formula, symmetry, system, method, average nearest-neighbor distance ⟨d_NN⟩ [Å], minimum distance from Y to its nearest neighbors [Å], largest Y–ligand distance in the first coordination shell [Å]
La2O2Y, I4/mmm, "+3.6% strain along the [100] axis, no transverse cell relaxation", r2SCAN, 2.700, 4.052, 4.401